Computed values

Formula & Case & Theory & Remark & Result \\
\hline
amorphous SiO$_{2}$ with 4.1 OH per 100 Å² of surface & reaction O-[C3H9Si]* + InCp → O-In* + [C3H9Si]C5H5 (InCp = (cyclopentadienyl)indium) at a full inhibitor layer of (dimethylamino)trimethylsilane (bound by SiMe3(NMe2) + H* → SiC3H9* + C2H7N; 2.8 per nm²), less one molecule per cell,, supercell area 1.45 nm², p$_{gas}$ = 10 Pa & transition-state theory on HSE06-D3(BJ)//r2SCAN+rVV10 & not checked against measurements; one patch of a glass that a learned potential made; the slab has a lower form; with estimated vibrations & log10 of the rate constant of the reaction from the adsorbed state in s⁻¹ (250 °C) -12.8 \\
bare Ru(0001) & reaction MoCl5 → MoCl4* + Cl* at a full inhibitor layer of acetic acid (bound by AcOH → C2H3O2* + ½ H2; 7.6 per nm²), less one molecule per cell,, 1.57 nm² cell, gas at 10 Pa & transition-state theory on rev-vdW-DF2//r2SCAN+rVV10 & not checked against measurements; from a constrained structure, not a true saddle; the adsorbed precursor is ionized, so this holds only at about one per cell; the inhibitors move aside, over an unknown barrier; the top may be a constrained point on the way into the layer; with estimated vibrations & log10 of the rate constant of the reaction from the adsorbed state in s⁻¹ (400 °C) 5.9 \\